DFT results

crystal & symmetry & case & theory & remark & electron band mass [m_0] & experiment \\
\hline
orthorhombic GeS & - & - & rev-vdW-DF2 & - & 0.26 & - \\
PbIn$_2$SnO$_6$ & R$\bar{3}$ & at 3 GPa & GLLB-SC & - & 0.34 & - \\
Cu$_2$AlGaO$_4$ & R$\bar{3}$m & - & r²SCAN+D3(BJ)-ATM & - & 0.57 & - \\
LiSr2AuO4 & P4/mmm & - & vdW-DF2 & - & 1.05 & - \\
LiLa$_2$AgO$_2$S$_2$ & P$\bar{4}$m2 & - & r²SCAN & - & 0.43 & - \\
Cd$_2$SeO & P$\bar{4}$m2 & - & HISS & - & 0.14 & - \\
Hf$_2$Zr$_2$S$_7$Se & P3m1 & - & mTASK & - & 0.71 & - \\
C$_8$H$_6$N$_2$O$_2$Se$_4$ & P$\bar{1}$ & - & LDA & doubtful & 0.60 & - \\
Sr$_4$MgO$_5$ & I4/mmm & - & GGA-PBEsol & - & 0.57 & - \\
Li$_2$MgCdN$_2$ & R3m & - & HSE & - & 0.19 & - \\
InAl$_2$Sb$_3$ & Imm2 & [010], [100] shear strain component = +2.25% & r²SCAN & doubtful & 0.17 & - \\
C$_7$H$_5$NO$_5$ & P$\bar{1}$ & - & HSE06+D3 & doubtful & 3.06 & - \\
GaAlSb2 & Pmm2 & - & GGA-PBEsol & - & 0.05 & - \\
alpha-N & Pa-3 & at 0.5 GPa & mTASK & doubtful: the differences between the cells may be largely numerical noise or rounding & 2.61 & - \\
MgSnSeTe & P6$_3$mc & using the CdSnSeTe cell parameters & r²SCAN+rVV10 & - & 0.37 & - \\
Mg$_3$WN$_4$ & C2/m & (001) biaxial strain, ε$_∥$ = +1%, ε$_⊥$ = 0 & HSE & - & 1.27 & - \\
La$_4$Cu$_4$O$_4$SSe$_3$ & P4mm & under uniaxial strain of -0.8% in the [110] direction & HSE & - & 0.49 & - \\
Au$_2$SiSe$_3$ & Cmc2$_1$ & using the Ag$_2$SiSe$_3$ cell parameters & HSE & - & 0.41 & - \\
SF6 & Im-3m & at 6 GPa & r²SCAN+D3(BJ) & - & 0.82 & - \\
C$_6$H$_4$Br$_2$S & P2$_1$/c & at 1 GPa & HSE06+D3 & doubtful & 3.22 & - \\
RbICl2 & P63/mmc & - & HSE & - & 0.89 & - \\
HfZrSnS$_3$Se$_3$ & Cm & - & r²SCAN+D3(BJ) & - & 0.58 & - \\
C6H8N10O10 & P-1 & - & r²SCAN+D3(BJ) & - & 4.34 & - \\
BP & P63/mmc & -0.75% biaxial strain in the (0001) plane & r²SCAN & - & 0.43 & unstrained BP (zincblende, F-43m): electron mass 0.67 m_e (300 K) \\
C$_3$H$_6$N$_8$ & P$\bar{1}$ & (001) in-plane biaxial strain of -1% & rVV10 & doubtful & 4.17 & - \\
SrCaHf$_2$O$_6$ & P4/mmm & - & GGA-PBEsol & - & 0.47 & - \\
GeC$_2$N$_2$Se$_2$ & P$\bar{1}$ & - & LDA & - & 0.68 & - \\
SrCuSeF & P4/nmm & (001) in-plane biaxial strain of +0.75% & r²SCAN & - & 0.28 & - \\
Zn$_3$P$_2$O$_8$ & P$\bar{1}$ & [010] axis strained by -2.25%, remaining dimensions unchanged & r²SCAN & - & 0.43 & - \\
RbCl$_2$ & I4/mmm & (110) biaxial strain, ε$_∥$ = +3%, ε$_⊥$ = 0 & AM05 & - & 1.45 & - \\
C$_9$H$_9$ClN$_2$O$_2$ & P$\bar{1}$ & (001) in-plane biaxial strain of +0.8% & rVV10 & doubtful & 2.76 & - \\
Sn2ZrPbO6 & P4mm & at 5 GPa & SCAN & - & 0.34 & - \\